DFT results

formula	symmetry	case	functional	remark	result
H-terminated Si(001)-(2×1) except at the reaction site	-	reaction CH3* + H* → CH4(g) (recombinative desorption) at the two atoms of one dimer (Si-CH3 and Si-H), 2.36 nm² supercell	rev-vdW-DF2//r²SCAN+rVV10	r2SCAN+rVV10 missed its lab check on barriers	barrier height 2.76 eV; reverse activation energy from the adsorbed products 1.13 eV
a-InGaZnO (In:Ga:Zn = 5:1:6)	-	O atom (bonded to 2 In and 2 Zn at 1.96 to 2.24 Å), pristine structure from quench run 1	HSE06 on r²SCAN geometries	such values missed their lab check; a learned potential made the glass	¹⁷O quadrupole coupling C_Q (eQV_zz/h) -1.60 MHz
AsH3/H:4H-SiC(0001), with each top-layer Si bonded to a single H	-	adsorbed without dissociation, 1.02/nm²	r²SCAN+rVV10	-	E_def,surf 0.00 eV; ΔE_def of the adsorbate 0.00 eV; interaction energy of adsorbate and substrate frozen in their adsorbed geometries -0.13 eV; dispersion component of the adsorption energy from the nonlocal correlation functional -0.11 eV; change in zero-point vibrational energy on adsorption 0.02 eV; highest harmonic wavenumber of the adsorbate 2199 1/cm
amorphous InGaZnO4	-	O atom (bonded to 1 In and 3 Zn; 3.55 Å from the defect) at an O vacancy (charge 0; the missing O was bonded to 1 In, 1 Ga and 1 Zn; nearest metals In at 1.6 Å, Ga at 1.7 Å, Zn at 2.2 Å, Zn at 3.0 Å and Ga at 3.6 Å)	HSE06 on r²SCAN geometries	such values missed their lab check; a learned potential made the glass; the sign means little, as η is near 1	¹⁷O quadrupole coupling C_Q (eQV_zz/h) -1.14 MHz
bare Ru(0001)	-	reaction Ru(EtCp)2 → C14H17Ru* + H* (by C-H scission; Ru(EtCp)2 = bis(ethylcyclopentadienyl)ruthenium) at a full inhibitor layer of hexanethiol (bound by HexSH → C6H13S* + ½ H2; 5.7 per nm²), less one molecule per cell,, 1.57 nm² cell, gas at 10 Pa	transition-state theory on rev-vdW-DF2//r²SCAN+rVV10	not checked against measurements; assumes that the H is carried off; with estimated vibrations	log10(r_net / s⁻¹) per site at 150 °C, competing reactions neglected -14.9; log10(r_net / s⁻¹) per site at 250 °C, competing reactions neglected -12.3; log10(r_net / s⁻¹) per site at 350 °C, competing reactions neglected -10.6
polar Pca2₁ Hf0.5Zr0.5O2 with cation-site Y and anion-site H fractions of 3.12% and 1.56% respectively	-	σ = 0, single SQS configuration, Zr16Hf15YO63H	r²SCAN	not checked against measurements	one third of the trace of the optical dielectric tensor 4.86
wurtzite gallium nitride	-	O interstitial, charge state +1, 1 unpaired electron, free-carrier scattering neglected, defect concentration 1×10²⁰ cm⁻³, directionally averaged	HSE06 (partly with r²SCAN force constants) + T-matrix and Boltzmann transport	the same calculation in r2SCAN missed its lab check on dopants that give free carriers; the defect's scattering is probably a little low; leaves out scattering by the defect's spin or reorientation; from a small supercell, whose images affect the defect strongly	lattice thermal conductivity reduction at 300 K 41 %; defect-induced thermal resistivity at 300 K 2.9 m K/kW
amorphous In-Ga-Zn oxide (In:Ga:Zn = 2:3:1)	-	O atom (neighbours Ga at 1.85 Å (which has 4 O), Ga at 2.01 Å (5 O), In at 2.15 Å (6 O); 2.48 Å from the defect) at an O vacancy holding one H (charge 0; as H on metal; the missing O was bonded to 1 In and 2 Ga; nearest metals In at 1.8 Å, Ga at 1.9 Å, Ga at 2.4 Å, Zn at 2.8 Å and In at 3.0 Å)	LAK on r²SCAN geometries	not checked against measurements; a learned potential made the glass; this form is never the stable one in HSE06	one-third of the trace of the ¹⁷O hyperfine tensor -24.6 MHz; principal value of A(¹⁷O) with the smallest magnitude -17.2 MHz; principal ¹⁷O hyperfine coupling constant of intermediate magnitude -17.8 MHz; principal value of A(¹⁷O) with the largest magnitude -38.7 MHz
the gas-phase dissociative ionization e⁻ + SiClBr2I → SiBr2I + Cl⁺ + 2 e⁻	-	-	PBE0-D3(BJ)//ωB97X-D3(BJ)	not checked against measurements	thermodynamic threshold (T = 0 K) 17.28 eV
single Cs atom on freestanding 1H-MoSe2 monolayer with one Se vacancy in the top Se layer	-	adatom arriving from the upper side, at its relaxed position, 80-atom periodic layer	HSE06+rVV10 on r²SCAN+rVV10 geometries	-	E_HOMO − E_vac (atom side) -4.67 eV; energy of the lowest unoccupied state referenced to the atom-side vacuum level -3.40 eV
Nb2 cluster adsorbed on monolayer WSe2	-	non-reacted adsorption configuration	GGA-PBEsol	the same calculation in r2SCAN+rVV10 missed its lab check	energy of the heaped or upright form less the flat-lying form 0.53 eV
samarium-doped ZrO2 in the polar Pca2_1 phase, Sm on 12.5% of cation sites with compensating V_O on 3.12% of O sites	-	σ = 0, single SQS configuration, Zr28Sm4O62	r²SCAN	a more distorted form of the stress-free polar phase is lower	ε_r^S (static, mean) 27.7; ε_11^S (static, a = long axis) 21.6; static dielectric tensor component ε_22 at constant strain 27.7; low-frequency dielectric constant along [001], the polar axis, at constant strain 33.9
amorphous TiO2 surface with an OH density of 4.1 nm⁻²	-	reaction O-H* + Hf(NMe2)4 → O-Hf(NMe2)3* + HNMe2 (Hf(NMe2)4 = tetrakis(dimethylamido)hafnium) at a full inhibitor layer of ethanol (bound by EtOH + OH* → C2H5O* + H2O; 4.1 per nm²), less one molecule per cell,, 1.46 nm² supercell, gas pressure 10 Pa	transition-state theory on HSE06-D3(BJ)//r²SCAN+rVV10	not checked against measurements; one patch of a glass that a learned potential made; with estimated vibrations	log10(r_net / s⁻¹) per site at 150 °C, competing reactions neglected -1.9; log10(r_net / s⁻¹) per site at 250 °C, competing reactions neglected -1.8; log10(r_net / s⁻¹) per site at 350 °C, competing reactions neglected -2.5
free-standing (001) slab of polar orthorhombic (Pca21) HfO2 with 6 cation layers	-	polar axis c, with 1 × (O²⁻ added on the positive face and O²⁻ taken off on the negative face) per 26 Å² cell, faces named by its polarization as cut	r²SCAN+rVV10	not checked against measurements; the film left that phase as it relaxed, and what it became depends on the search	excess stress per surface in the direction of the 5.01 Å cell edge (positive values tensile) 0.81 N/m; half the slab's total excess 2D stress perpendicular to the 5.01 Å lattice vector (tensile positive) 4.67 N/m; absolute excess shear stress per surface along the 5.01 Å lattice vector 5.64 N/m
wurtzite aluminum nitride	No. 186	S atom occupying a N lattice site paired with a N self-interstitial, charge 0, atom: S with 1 N at 1.67 Å and 4 Al at 2.13 to 2.65 Å, part of the defect	r²SCAN	-	ground-state Bader charge of S -0.58 e
cleavage of the Si–O bond in the Ti silicate model cluster Si(OH)3-OTi(OH)3 by aqueous H3PO4	-	explicit solvation by 3 further H2O, 1 mol dm⁻³ etchant, by an associative mechanism	LC-ωPBE-D3(BJ)/SMD//B3LYP-D4	this method missed its lab check; a lower path may exist; the metal has fewer neighbors than in many solids, so may react far more easily than its film; the metal may hold too few waters; forms with a further bridge, which can be much lower, were left out	Gibbs free energy barrier at 25 °C (largest rise from the reactants or any preceding minimum) 72.3 kJ/mol; log₁₀(k_TST/s⁻¹) per bond (25 °C, [etchant] = 1 M) 0.1
ReGa3	No. 136	r2SCAN-optimized geometry	r²SCAN + spin-orbit coupling + Boltzmann transport with a constant relaxation time	the same calculation in r2SCAN missed its lab check on Hall coefficients for a constant mean free path	295 K ordinary Hall coeff. (low field, B along a, − for electrons, + for holes) 9.74 ×10⁻¹⁰ m³/C; normal Hall coefficient at 295 K in a weak magnetic field parallel to c (negative for n-type conduction) -38.1 ×10⁻¹⁰ m³/C; 295 K ordinary Hall coeff. (low field, avg. over directions, − for electrons, + for holes) -6.22 ×10⁻¹⁰ m³/C
CH3CH(CH3)CH3(a) → CH3CH(CH2)CH3(a) + H(a) on IrAl(110)-Al/Ir	-	-	harmonic transition-state theory on optB88-vdW//rev-vdW-DF2	the same calculation in rev-vdW-DF2 missed its lab check on barriers	base-10 logarithm of the forward reaction rate constant in s⁻¹ at 200 °C 4.0; base-10 logarithm of the forward reaction rate constant in s⁻¹ at 300 °C 5.5; base-10 logarithm of the forward reaction rate constant in s⁻¹ at 400 °C 6.5; log10 of the reverse rate constant in s⁻¹ at 300 °C, per site at unit coverages 6.3; log₁₀ of the surface reaction probability per collision from the gas phase at 300 °C -5.3
monoclinic ZrO2	P21/c	Si on O's site, on the 4e site with 3 Zr + 1 O neighbours at a mean 2.21 Å	r²SCAN	-	shortest Si–O bond length, q = +6 1.62 Å; magnitude of the Si displacement from its lattice site for defect charge +6 2.53 Å; shortest Si–O bond length, q = +4 1.67 Å; magnitude of the Si displacement from its lattice site for defect charge +4 1.38 Å; shortest Si–O bond length, q = +2 1.72 Å; magnitude of the Si displacement from its lattice site for defect charge +2 1.37 Å
amorphous SiO2 surface with an OH density of 4.1 nm⁻²	-	BCl3 adsorbed, surface cell area 1.45 nm²	transition-state theory on ωB97M-V//r²SCAN+rVV10	not checked against measurements; one patch of a glass that a learned potential made; the slab has a lower form	k_B T² d ln k_des/dT for molecular desorption at 250 °C 0.74 eV; base-10 logarithm of the rate constant for desorption of the intact molecule in s⁻¹ at 150 °C 8.4; base-10 logarithm of the rate constant for desorption of the intact molecule in s⁻¹ at 250 °C 10.1; base-10 logarithm of the rate constant for desorption of the intact molecule in s⁻¹ at 350 °C 11.3; base-10 logarithm of the rate constant for desorption of the intact molecule in s⁻¹ at 450 °C 12.1
bixbyite indium oxide	No. 206	Hf atom occupying an In lattice site, ground-state structure at each charge state q	HSE	not checked against measurements	trace of the relaxation volume tensor for q = +1, E_F at the VBM -1.1 Å3; relaxation volume of the defect with charge +1, electron chemical potential at the CBM 4.8 Å3; min. slope of formation energy vs. (001) biaxial tensile strain across orientational variants of the defect, q = +1, E_F = VBM 7 meV/%; upper bound over defect orientations of the formation energy change per unit tensile biaxial strain in the (001) plane, charge +1, Fermi level at VBM 17 meV/%; strain derivative of the defect formation energy for uniaxial stress along [110] (tensile strain positive), charge state +1, E_F at the VBM, minimum over defect orientations 0 meV/%; strain coefficient of the formation energy (tension positive) for uniaxial loading along [110] with free lateral relaxation, most positive over orientations, charge +1, Fermi level at E_V 8 meV/%
NiAl	Pm-3m	interstitial Ar, most stable site, Ar next to 4 Ni and 2 Al, Ar taken from Ar gas	r²SCAN+rVV10 on rescaled r²SCAN geometries	not checked against measurements; the small cell strains the interstitial, raising its energy	solution energy E_sol excluding zero-point energy 11.70 eV; ΔE_sol (with r2SCAN ZPE correction) 11.75 eV
gas-phase dissociative ionization e⁻ + SnCl2(OiPr) → SnCl(OiPr) + Cl⁺ + 2 e⁻	-	-	PBE0-D3(BJ)//ωB97X-D3(BJ)	not checked against measurements	thermodynamic threshold (T = 0 K) 14.87 eV
a-InGaZnO (In:Ga:Zn = 4:2:3)	-	Zn atom (bonded to 5 O at 2.00 to 2.26 Å), pristine structure from quench run 5	LAK on r²SCAN geometries	such values missed their lab check; a learned potential made the glass	zinc-67 quadrupolar coupling C_Q 21.5 MHz
HBr on Ge(100)-(2×1) where every dimer carries one OH on one atom and one H on the other, the OH always on the same side of the row	-	adsorbed without dissociation, 0.78/nm²	r²SCAN+rVV10	at best metastable, as a reacted form is lower in r2SCAN+rVV10	shortest O-H···Br hydrogen bond length, from surface H to acceptor Br 2.56 Å; largest Δr(Br–H) upon adsorption 0.012 Å
gas-phase reaction Co(iPr-amd)2 + H2 → CoH(iPr-amd) + HiPr-amd	-	iPr-amd: N,N'-diisopropylacetamidinato	ωB97M-V//PBE0-D3(BJ)	not checked against measurements; the saddle lies below the separated products; oxidative addition wasn't searched	ΔH^‡ at 298 K for one step, referenced to isolated reactants 72.9 kJ/mol; single-step Gibbs energy of the transition state relative to separated reactants at 298 K and 1 bar 113 kJ/mol; single-step Gibbs energy of the transition state relative to separated reactants at 500 K and 1 bar 141 kJ/mol; single-step Gibbs energy of the transition state relative to separated reactants at 700 K and 1 bar 168 kJ/mol
N(CH3)2 adsorbed on Si-terminated tetragonal MoSi2(112) precovered with 2.4 N(CH3)2 per nm²	-	supercell area of 1.24 nm²	RPBE//rev-vdW-DF2	the same calculation in rev-vdW-DF2 missed its lab check on clean surfaces	ΔE_f (vs. CH4(g), NH3(g), H2(g)) 1.99 eV; adsorption energy difference from the bare surface (positive if weaker) 0.47 eV
N adatom layer on the (110) face of tungsten	-	supercell area of 1.14 nm²	rev-vdW-DF2	the surface itself rearranges	WF at 14.9 per nm² 6.07 eV; layer-averaged Bader charge of the adsorbates at a surface density of 14.9 nm⁻² -1.26 e; WF at 15.8 per nm² 6.07 eV; layer-averaged Bader charge of the adsorbates at a surface density of 15.8 nm⁻² -1.26 e
otherwise H-covered Si(001)-2×1	-	reaction SiH2CH3* → SiH* + CH4(g) (elimination from an adsorbed fragment; the group's CH3 leaves with one of its own H atoms) at the two atoms of one dimer (Ge-SiH2CH3 and Ge-H), 2.36 nm² cell	r²SCAN+rVV10	-	d(C–H) at the TS (bond formed) 1.52 Å; TS bond length of the Si–C bond that is cleaved 2.26 Å; TS bond length of the Si–H bond that is cleaved 1.52 Å; lower bound on the TS imaginary frequency 1177 1/cm
pristine Mo(110)	-	surface Mo atom (bonded to 10 Mo, and to Al of the adsorbate; level with the adsorbate-free surface's top heavy atom; one of 2 alike) beside the adsorbed product of the step AlMe2* → AlMe* + Me* (earlier: AlMe3 monomer dissociates at its bond to Me), coverage = 0.89/nm2	r²SCAN on r²SCAN+rVV10 geometries	the product may have lower forms	ground-state Bader charge of Mo -0.41 e; final-state partial charge on Mo from Bader analysis, including the charge of the core hole -0.87 e; max–min spread in initial-state Mo 3d5/2 chemical shifts among like atoms 0.25 eV
layered hexagonal AlN co-doped with 16.7 cat% Mg and 8.33 cat% Ta, held flat	-	pinned to the wurtzite polymorph's (0001) surface mesh, biaxial in-plane strain of -1%, cation disorder from a single Al36Mg8Ta4N48 SQS	HSE06 on r²SCAN+rVV10 geometries	this method missed its lab check	computed bandgap energy (counting any defect levels) 1.5 eV
amorphous In-Ga-Zn oxide (In:Ga:Zn = 1:2:1)	-	O atom (bonded to 3 Ga; 2.48 Å from the defect) at interstitial H (charge -1; as H on metal; nearest metals Ga at 1.5 Å, Ga at 2.7 Å, In at 2.8 Å, Ga at 3.0 Å and Ga at 3.0 Å)	HSE06 on r²SCAN geometries	such values missed their lab check; a learned potential made the glass; usually not the lowest form at this charge; includes a lasting rearrangement of the glass	¹⁷O quadrupole coupling C_Q (eQV_zz/h) 6.74 MHz